Calculated properties

Sr5Ag2Zn (space group Fmmm), Sr-site Y (9-fold site), 1/20 substitution | TM (remark: doubtful: it includes the strain energy of another functional's geometry) | substitution energy 0.42 eV
Sc10Ge3Te3 (space group P-62m), Bi substituting for Sc (next to 3 Ge, 10 Sc and 2 Te), 1 in 20 | HSE | substitution energy 1.99 eV
ordered NbAs0.5P0.5 (space group Pc), Nb-site Ti (next to 1 As and 5 P), 1/16 substitution | r²SCAN (remark: doubtful: it includes the strain energy of another functional's geometry) | substitution energy 0.10 eV
PdIn (space group Pm-3m), Y substituting for Pd, 1 in 16 | HSE | substitution energy 1.45 eV
MgScPt4Si2 (space group Amm2), Pt-site Pd (site 2 of 2), 1/12 substitution | PET-MAD-S 1.6 (machine-learned potential) | substitution energy 0.30 eV
Hf8C4N3 (space group C2/m), Hf-site Nb (next to 4 C and 1 N), 1/16 substitution | HSE (remark: doubtful: it includes the strain energy of another functional's geometry) | substitution energy 0.59 eV
ScZr3Pd12 (space group P4/mmm), Co substituting for Pd (site 4 of 5), 1 in 24 | optPBE-vdW (remark: doubtful: it includes the strain energy of another functional's geometry) | substitution energy 1.39 eV
GeAs2Te4 (space group R-3m), Ge-site Cu, 1/4 substitution | HSE (remark: doubtful: it includes the strain energy of another functional's geometry) | substitution energy 0.28 eV
ilmenite-type zinc tin trioxide (space group R-3), Sn-site Mn, 1/8 substitution | r²SCAN | substitution energy -0.58 eV
monoclinic tungstic oxide (space group P21/c), W-site Na (site 2 of 2), 1/8 substitution | GGA-PBEsol (remark: doubtful: the cell isn't fully relaxed) | substitution energy 13.30 eV
Pd13B2 (space group P-1), Pd-site Li (site 6 of 7), 1/26 substitution | r2SCAN+SOC (remark: doubtful: it includes the strain energy of another functional's geometry) | substitution energy -0.64 eV
In8P5As3 (space group P3m1), S substituting for P (site 5 of 5), 1 in 15 | BLYP+D3(BJ) (remark: doubtful: it includes the strain energy of another functional's geometry) | substitution energy -0.55 eV
Ca2Pd3Sb (space group P63/mmc), Sn substituting for Sb, 1 in 6 | GGA-PBEsol | substitution energy 0.24 eV
Ni4AgIn (space group F-43m), Au substituting for Ni, 1 in 16 | r²SCAN (remark: not the ground state; doubtful) | substitution energy 0.22 eV
AgNCO (space group P21/m), Cr substituting for Ag, 1 in 8 | r2SCAN+rVV10 | substitution energy -0.17 eV
Pd2Cu3Ga8 (space group Cmmm), Si substituting for Ga (next to 4 Cu, 4 Ga and 2 Pd), 1 in 16 | HSE | substitution energy 0.45 eV
A15 Nb3Pt (space group Pm-3n), Al substituting for Nb, 1 in 24 | PET-MAD-S 1.6 (machine-learned potential) | substitution energy -0.52 eV
Z-phase NbCrN, Nb-site Hf, 1/8 substitution | r2SCAN+SOC | substitution energy -1.09 eV
LaYPd6 (space group P4/mmm), Y-site Zr, 1/4 substitution | GGA-PBEsol (remark: doubtful) | substitution energy -0.12 eV
AcAlS3 (space group C2/m), S-site As (next to 2 Al), 1/18 substitution | GGA-PBEsol | substitution energy 2.83 eV
Sr2Au3CuGa4 (space group C222), Sn substituting for Ga (site 1 of 3), 1 in 12 | HSE (remark: doubtful: it includes the strain energy of another functional's geometry) | substitution energy 0.04 eV
Mg5Al9 (space group R-3m), Al-site Zn (site 1 of 3), 1/36 substitution | optB86b-vdW (remark: doubtful: it includes the strain energy of another functional's geometry) | substitution energy -0.14 eV
Nb14MoIn (space group P4/mmm), Nb-site Ta (site 2 of 5), 1/28 substitution | PET-MAD-S 1.6 (machine-learned potential) | substitution energy 0.04 eV
Ta2RuPt (space group I4/mmm), Ru-site Mo, 1/8 substitution | GGA-PBEsol | substitution energy 1.06 eV